{"compound": "intermetallic EuZn₃(110) surface", "space_group": "Fm-3m", "system": "4.7 Å thick film", "method": "PBEsol", "avg. NN distance rNN [angstrom]": 2.679, "z_max − z_min of the slab's atomic positions [angstrom]": 3.501, "minimum nearest-neighbour distance [angstrom]": 2.546}
{"compound": "Zr₃GeO₈", "space_group": "I-42m", "system": "Ta-for-Zr substitution (Ta_{Zr}) (4-fold site), site fraction 1/6", "method": "HSEsol", "computed largest gap near EF [eV]": 4.016, "computed HOMO-LUMO gap [eV]": 1.220, "total magnetic moment per cell [μB]": 1, "maximum spin magnetic moment on a single atom [μB]": 0.687}
{"compound": "NaGdO₂ (sodium gadolinium oxide)", "space_group": "I4₁/amd", "system": "(001) surface, 10.6 Å thick film", "method": "SevenNet-l3i5 (machine-learned potential)", "E_surf [J/m2]": 0.61}
{"compound": "Ni₄Ti₄SiGe₃", "space_group": "P-43m", "method": "PBEsol", "remark": "doubtful", "reciprocal of the direction-averaged inverse hole effective mass [m0]": 0.914}
{"compound": "intermetallic GaAl₂(001) surface", "space_group": "I4/mmm", "system": "17.6 Å thick film", "method": "PBE", "computed band gap [eV]": 0.00}
{"compound": "K2PtC2", "space_group": "P-3m1", "system": "(11-20) surface, 12.7 Å film", "method": "PBEsol", "computed minimum direct energy gap [eV]": 0.282}
{"compound": "SrCaFe4As4", "space_group": "Cmmm", "method": "MACE-MPA-0 (machine-learned potential)", "volume [A^3/atom]": 17.4}
{"compound": "PtSTe", "space_group": "P63mc", "method": "LDA", "N(E) within ~0.2 eV of EF [states/eV per atom]": 0.533}
{"compound": "intermetallic CaPd₅", "space_group": "P6/mmm", "system": "+1.6% biaxial strain in the (0001) plane", "method": "PBEsol", "N(E) within ~0.4 eV of EF [states/eV per atom]": 0.836}
{"compound": "intermetallic Pt₃Au₂Cu(100) surface", "space_group": "C2/m", "system": "17.0 Å thick film", "method": "PBEsol", "avg. NN distance rNN [angstrom]": 2.668, "z_max − z_min of the slab's atomic positions [angstrom]": 15.61, "minimum nearest-neighbour distance [angstrom]": 2.609}
{"compound": "B1 scandium(III) nitride", "system": "C-for-N substitution (C_{N}), site fraction 1/16", "method": "PBEsol", "a-axis lattice constant [angstrom]": 4.484, "average distance from the dopant site to its 6 nearest neighbors [angstrom]": 2.259, "lattice volume change on a per-atom basis [%]": 0.803}
{"compound": "V₆SiAs", "space_group": "Pm-3", "system": "Ge-for-As substitution (Ge_{As}), site fraction 1/4", "method": "PET-MAD-S 1.6 (machine-learned potential)", "substitutional energy [eV]": 0.65}
{"compound": "RuTi₂CN₂", "space_group": "Imm2", "method": "r²SCAN+SOC", "N(E) within ~0.4 eV of EF [states/eV per atom]": 0.179}
{"compound": "NbTiCN(11-20) surface", "space_group": "P3m1", "system": "4.4 Å thick film", "method": "vdW-DF-cx", "workfunction [eV]": 3.49}
{"compound": "MgHgSeTe", "space_group": "R3m", "system": "(11-20) surface, 4.4 Å film", "method": "WC", "remark": "doubtful: it includes the strain energy of another functional's geometry", "E_surf [J/m2]": 0.25}
{"compound": "trimagnesium diphosphide", "space_group": "Pn-3m", "method": "GW (G₀W₀@PBE)", "computed band gap [eV]": 1.70, "measured": "Mg3P2 (Ia-3): band gap = 1.6 eV (approximate value)"}
{"compound": "ScInN₂ (scandium indium nitride)", "space_group": "P-3m1", "system": "Ge-for-In substitution (Ge_{In}) (site 2 of 2), site fraction 1/9", "method": "PBE", "a-axis lattice constant [angstrom]": 3.252, "cell length c [angstrom]": 15.87, "average distance from the dopant site to its 6 nearest neighbors [angstrom]": 2.131, "lattice volume change on a per-atom basis [%]": -1.373}
{"compound": "In4AlGaP4As2", "space_group": "Cm", "method": "PBE", "crystallographic density Dx [g/cm³]": 4.518, "avg. NN distance rNN [angstrom]": 2.483, "a-axis lattice constant [angstrom]": 18.12, "cell parameter along the b axis [angstrom]": 4.155, "cell length c [angstrom]": 8.321, "β (conventional cell) [degrees]": 103.2}
{"compound": "silicon(IV) oxide(010) surface", "space_group": "Pna2₁", "system": "14.3 Å thick film", "method": "HSE03", "computed band gap [eV]": 5.16, "measured": "bulk SiO2 (phase not stated): band gap = 9.0 eV (300 K)"}
{"compound": "zinc-blende gallium monoarsenide", "system": "neutral native As interstitial (Asᵢ), 32-atom simulation cell", "method": "PBEsol", "remark": "doubtful", "total magnetic moment per cell [μB]": 0.904}
{"compound": "monoclinic caustic soda(010) surface", "system": "10.1 Å thick film", "method": "AM05", "remark": "doubtful", "E_surf [J/m2]": 0.41}
{"compound": "MgTlH3", "space_group": "Pm-3m", "system": "Cd substituting for Tl, 1 in 8", "method": "PBE", "a-axis lattice constant [angstrom]": 4.017, "average distance from the dopant site to its 12 nearest neighbors [angstrom]": 2.815, "lattice volume change on a per-atom basis [%]": -1.624}
{"compound": "titanium monosilicide(010) surface", "space_group": "Cmmm", "system": "16.8 Å thick film", "method": "PBE", "E_surf [J/m2]": 1.16}
{"compound": "ZrTiGeSi3", "space_group": "C2", "system": "(100) surface, 8.7 Å film", "method": "PBE", "N(E) within ~0.2 eV of EF [states/eV per atom]": 0.478}